Simulation summary

PtCu₂Al₂(001) (C2/m), 13.4-Å-thick slab by EAM (force field) => surface energy γ 1.70 J/m²
Ni3Al4 (C2/m), (001) surface, 4.6 Å film by EAM (force field) => surface energy γ 1.42 J/m²
PbSnSSe(112̄0) (R3m), 4.2-Å-thick slab by PBEsol => surface energy γ 0.23 J/m²
B19 WIr(100), 8.9-Å-thick slab by PET-MAD-S 1.6 (machine-learned potential) => surface energy γ 2.90 J/m²
fcc copper(110), 5.0-Å-thick slab by PBEsol => surface energy γ 1.90 J/m² [observed: Cu (Fm-3m): mean surface energy = 1.67 J/m² (near melting point)]
Sc2Al (P63/mmc), (10-10) surface, 16.8 Å film by r2SCAN => surface energy γ 1.51 J/m²
Mo2Ni3P (P63/mmc), (10-10) surface, 12.2 Å film by PET-OMat-S (machine-learned potential) => surface energy γ 2.34 J/m²
InBP2 (R3m), (11-20) surface, 3.6 Å film by r2SCAN+SOC (remark: doubtful: it includes the strain energy of another functional's geometry) => surface energy γ 0.19 J/m²
TaMo(100) (Cmmm), 8.0-Å-thick slab by PBE (remark: doubtful: it includes the strain energy of another functional's geometry) => surface energy γ 3.20 J/m²
pyrite-type ruthenium ditelluride(001), 12.9-Å-thick slab by PBEsol (remark: doubtful: it includes the strain energy of another functional's geometry) => surface energy γ 1.01 J/m²
IrPtSi₂(010) (P2₁/m), 7.1-Å-thick slab by optB88-vdW (remark: doubtful: it includes the strain energy of another functional's geometry) => surface energy γ 2.05 J/m²
β-NiMn(110), 8.1-Å-thick slab by PBEsol => surface energy γ 2.05 J/m²
Zr₂NiZnAl₂(010) (C2/m), 3.8-Å-thick slab by PET-OMat-S (machine-learned potential) => surface energy γ 1.63 J/m²
ordered Hf₀.₅Ti₀.₅O₂(100) (C2/m), 10.0-Å-thick slab by PBE (remark: doubtful: it includes the strain energy of another functional's geometry) => surface energy γ 1.13 J/m²
TaSi₃C₄(112̄0) (P3m1), 4.7-Å-thick slab by PBEsol => surface energy γ 2.42 J/m²
akimotoite (MgSiO3) (R-3), (10-11) surface, 3.9 Å film by LDA => surface energy γ 1.86 J/m²
zinc orthosilicate phase II(110), 9.9-Å-thick slab by SevenNet-0 (machine-learned potential) => surface energy γ 0.82 J/m²
PdNiGeSi (Pmc21), (010) surface, 18.2 Å film by PBEsol (remark: doubtful: it includes the strain energy of another functional's geometry) => surface energy γ 1.77 J/m²
NiCu(112̄0) (P6̄m2), 4.9-Å-thick slab by EAM (force field) => surface energy γ 2.78 J/m²
TiPtSi₂(100) (Pmn2₁), 8.0-Å-thick slab by r2SCAN => surface energy γ 1.13 J/m²
B31 nickel monosilicide(001), 14.0-Å-thick slab by PBEsol (remark: doubtful: it includes the strain energy of another functional's geometry) => surface energy γ 2.17 J/m²
GeSiO4 (Cmmm), (100) surface, 12.1 Å film by PBE+D3(BJ) (remark: doubtful: it includes the strain energy of another functional's geometry) => surface energy γ 1.42 J/m²
ordered Si₁.₅Ge₀.₅C(100) (I4̄m2), 6.6-Å-thick slab by PBE => surface energy γ 1.18 J/m²
ordered Zr₀.₅Ti₀.₅O₂(001) (P2/c), 10.3-Å-thick slab by rigid-ion Morse (force field) => surface energy γ 1.44 J/m²